{"formula": "Sr3NBi", "sg": "Pm-3m", "xc": "r2SCAN", "volume [A^3/atom]": 28.6}
{"formula": "InAlPAs", "sg": "Cm", "xc": "PBEsol", "volume [A^3/atom]": 24.0}